DFT results

HSE gives K2NaYCl6 (potassium sodium yttrium chloride) (space group R-3) (remark: doubtful: the cell and its end members may not have kept one structure) a ΔE_mix vs. R-3 K3YCl6 and R-3 Na3YCl6 of -6.296 meV atom⁻¹.